We ran LDA on r²SCAN+rVV10 geometries on a free-standing (100) film of 6 cation layers cut from monoclinic (P21/c) ZrO2 (in-plane lattice relaxed, with areas as cut, bare) (remark: not checked against measurements) and found that its surface energy (mean of both faces) is 1.8 J/m², its energy relative to the bulk monoclinic (P21/c) phase is 523.3 meV per cation and its magnitude of the difference between its faces' vacuum levels is 0.00 eV. We ran r²SCAN+rVV10 on a free-standing (110) film of 2 cation layers cut from tetragonal (P42/nmc) HfO2 (indexed on a 3.6 × 3.6 × 5.2 Å cell, with 2 H2O taken up on each face per 26 Å² cell) (remark: this method missed its lab check) and found that its surface energy (mean of both faces, relative to the crystal and free H2O at 0 K) is -0.2 J/m². When a free-standing (001) film of 6 cation layers cut from monoclinic (P21/c) Hf0.5Zr0.5O2 (Hf and Zr in alternate planes, with 1 × (O replaced by NH) on each face per 27 Å² cell) is calculated with LDA on r²SCAN+rVV10 geometries (remark: not checked against measurements), the surface energy (mean of both faces, relative to the crystal and free NH3 and H2O at 0 K) is 2.5 J/m², the energy relative to the bulk monoclinic (P21/c) phase and free NH3 and H2O at 0 K is 697.2 meV per cation, the energy of the crystal that it was cut from relative to the bulk monoclinic (P21/c) phase is 0.3 meV per cation and the energy change from the bare film (per O replaced by NH, taking up NH3 and giving off H2O, negative if favorable) is 1.017 eV.